First-principles data

5-layer stack of BN in Ab Bc Ab Ca Ab stacking, stacking order: bottom → top, anions: uppercase
functional: rev-vdW-DF2
remark: not checked against measurements
spacing between the facing atomic planes of layers 1 and 2 (from the bottom): 3.272 Å
spacing between the facing atomic planes of layers 2 and 3 (from the bottom): 3.261 Å
spacing between the facing atomic planes of layers 3 and 4 (from the bottom): 3.259 Å
spacing between the facing atomic planes of layers 4 and 5 (from the bottom): 3.269 Å

a stack of α-In2Se3-type Ga2Se3 (fourfold side up), α-In2Se3-type Ga2Se3 (fourfold side up) and α-In2Se3-type Ga2Se3 (fourfold side down) (bottom to top) in AcBbA BaCcB CaAbC stacking, sites lettered from the bottom, anions in capitals
functional: r2SCAN+rVV10
remark: not checked against measurements; rough, as the gap is nearly or fully closed
spacing between the facing atomic planes of layers 1 and 2 (from the bottom): 3.291 Å
spacing between the facing atomic planes of layers 2 and 3 (from the bottom): 3.296 Å

5-layer stack of MoS2 in AbA BaB AcA CaC AcA stacking, stacking order: bottom → top, anions: uppercase
functional: optB86b-vdW
remark: not checked against measurements
spacing between the facing atomic planes of layers 1 and 2 (from the bottom): 3.058 Å
spacing between the facing atomic planes of layers 2 and 3 (from the bottom): 3.047 Å
spacing between the facing atomic planes of layers 3 and 4 (from the bottom): 3.058 Å
spacing between the facing atomic planes of layers 4 and 5 (from the bottom): 3.058 Å

an 8-layer stack of WS2 in AbA BcB CaC AbA BcB CaC AbA BcB stacking, sites lettered from the bottom, anions in capitals
functional: optB86b-vdW
remark: not checked against measurements
spacing between the facing atomic planes of layers 1 and 2 (from the bottom): 3.067 Å
spacing between the facing atomic planes of layers 2 and 3 (from the bottom): 3.064 Å
spacing between the facing atomic planes of layers 3 and 4 (from the bottom): 3.064 Å
spacing between the facing atomic planes of layers 4 and 5 (from the bottom): 3.064 Å
spacing between the facing atomic planes of layers 5 and 6 (from the bottom): 3.064 Å
spacing between the facing atomic planes of layers 6 and 7 (from the bottom): 3.065 Å

stack of α-In2Se3-type In2S3 (fourfold side up), α-In2Se3-type In2S3 (fourfold side down) and α-In2Se3-type In2S3 (fourfold side down) (bottom to top) in AcBbA BcCaB CaAbC stacking, stacking order: bottom → top, anions: uppercase
functional: r2SCAN+rVV10
remark: not checked against measurements; rough, as the gap is nearly or fully closed
spacing between the facing atomic planes of layers 1 and 2 (from the bottom): 3.023 Å
spacing between the facing atomic planes of layers 2 and 3 (from the bottom): 2.982 Å

4-layer stack of H-MoTe2 in AbA BcB CbC AcA stacking, stacking order: bottom → top, anions: uppercase
functional: r2SCAN+rVV10
spacing between the facing atomic planes of layers 1 and 2 (from the bottom): 3.568 Å
spacing between the facing atomic planes of layers 2 and 3 (from the bottom): 3.522 Å
spacing between the facing atomic planes of layers 3 and 4 (from the bottom): 3.568 Å

5-layer WSe2 slab with the stacking sequence AbA BcB AbA CaC AcA, stacking order: bottom → top, anions: uppercase
functional: r2SCAN+rVV10
spacing between the facing atomic planes of layers 1 and 2 (from the bottom): 3.278 Å
spacing between the facing atomic planes of layers 2 and 3 (from the bottom): 3.270 Å
spacing between the facing atomic planes of layers 3 and 4 (from the bottom): 3.272 Å
spacing between the facing atomic planes of layers 4 and 5 (from the bottom): 3.266 Å

4-layer stack of InSe in AbbA BccB CaaC BccB stacking, stacking order: bottom → top, anions: uppercase
functional: DFT-LDA
remark: not checked against measurements
spacing between the facing atomic planes of layers 1 and 2 (from the bottom): 2.867 Å
spacing between the facing atomic planes of layers 2 and 3 (from the bottom): 2.867 Å
spacing between the facing atomic planes of layers 3 and 4 (from the bottom): 2.866 Å

stack of MoS2, WS2 and WS2 (bottom to top) in AbA BcB CbC stacking, stacking order: bottom → top, anions: uppercase, in-plane lattices: strained to match
functional: r2SCAN+rVV10
remark: not checked against measurements
spacing between the facing atomic planes of layers 1 and 2 (from the bottom): 3.116 Å
spacing between the facing atomic planes of layers 2 and 3 (from the bottom): 3.134 Å